formula & symmetry & system & method & remark & result \\
\hline
baddeleyite-type HfO$_2$ & - & complex formed by a titanium-on-hafnium substitution and a zirconium-on-hafnium substitution, charge -2, spin 1, about C1 symmetry, nucleus: O with 3 Hf at 2.10 to 2.19 Å and 1 Ti at 2.25 Å, 2.25 Å from the atom with the most spin & r2SCAN on HSE06 geometries & the sign means little, as η is near 1 & electric quadrupole interaction constant eQV_zz/h of O-17 -0.55 MHz \\
m-ZrO$_2$ & - & niobium-on-zirconium substitution, charge 0, spin 1/2, about C1 symmetry, nucleus: O with 1 Nb at 2.13 Å and 3 Zr at 2.16 to 2.27 Å, 2.13 Å from the atom with the most spin & r2SCAN on HSE06 geometries & the sign means little, as η is near 1 & electric quadrupole interaction constant eQV_zz/h of O-17 1.13 MHz \\
HfSiO4 & I41/amd & Fe on Hf's site, charge 0, spin 3, about C1 symmetry, nucleus: O with 1 Si at 1.67 Å and 1 Hf at 2.14 Å, 2.8 Å from the atom with the most spin & r2SCAN on HSE06 geometries & the ground state is unsure & electric quadrupole interaction constant eQV_zz/h of O-17 -9.75 MHz; atomic spin population (Voronoi partitioning) 0.608 electrons \\
alpha-Al$_2$O$_3$ & - & complex formed by an yttrium-on-aluminum substitution and a zinc-on-aluminum substitution, charge +1, spin 1, about C1 symmetry, nucleus: O with 3 Al at 1.89 to 2.11 Å, with the most spin & r2SCAN on HSE06 geometries & - & electric quadrupole interaction constant eQV_zz/h of O-17 -9.96 MHz; atomic spin population (Voronoi partitioning) 0.626 electrons \\
β-Ga$_2$O$_3$ & C2/m & complex formed by a carbon-on-oxygen substitution and a calcium-on-gallium substitution, charge 0, spin 1/2, on the O site with 3 Ga at a mean 1.91 Å and the Ga site with 6 O at a mean 2.00 Å, about C1 symmetry, nucleus: O with 3 Ga at 1.84 to 1.91 Å, 2.93 Å from the atom with the most spin & r2SCAN on HSE06 geometries & - & electric quadrupole interaction constant eQV_zz/h of O-17 6.45 MHz; atomic spin population (Voronoi partitioning) 0.027 electrons \\
ZrHfO$_4$ & Pc & rhodium-on-hafnium substitution, polar orthorhombic phase, Hf and Zr in alternate (001) planes, charge -2, spin 1/2, about C1 symmetry, nucleus: O with 2 Zr at 2.05 to 2.17 Å and 1 Hf at 2.09 Å, 2.64 Å from the atom with the most spin & HSE & the sign means little, as η is near 1 & electric quadrupole interaction constant eQV_zz/h of O-17 1.51 MHz; η 0.97 \\
rutile TiO$_2$ & P4$_2$/mnm & complex formed by an aluminum-on-titanium substitution and a hydrogen interstitial defect, charge -1, spin 1/2, about C1 symmetry, nucleus: O with 3 Ti at 1.88 to 2.04 Å, 2.04 Å from the atom with the most spin & r2SCAN on HSE06 geometries & - & electric quadrupole interaction constant eQV_zz/h of O-17 1.22 MHz; atomic spin population (Voronoi partitioning) 0.010 electrons \\
rutile GeO$_2$ & P4$_2$/mnm & complex formed by a gallium-on-germanium substitution and a silicon-on-germanium substitution, charge +1, spin 1, about Cs symmetry, nucleus: O with 2 Ge at 1.86 to 1.87 Å and 1 Ga at 1.93 Å, 2.7 Å from the atom with the most spin, mean of 2 alike & r2SCAN on HSE06 geometries & - & electric quadrupole interaction constant eQV_zz/h of O-17 6.76 MHz; atomic spin population (Voronoi partitioning) 0.038 electrons \\
bixbyite In$_2$O$_3$ & Ia$\bar{3}$ & complex formed by a magnesium-on-indium substitution and a molybdenum-on-indium substitution, charge +1, spin 1/2, on the In site with 6 O at a mean 2.18 Å and the In site with 6 O at a mean 2.19 Å, about C1 symmetry, nucleus: O with 1 Mo at 1.97 Å and 3 In at 2.27 to 2.36 Å, 1.97 Å from the atom with the most spin & r2SCAN on HSE06 geometries & - & electric quadrupole interaction constant eQV_zz/h of O-17 2.23 MHz; atomic spin population (Voronoi partitioning) 0.044 electrons \\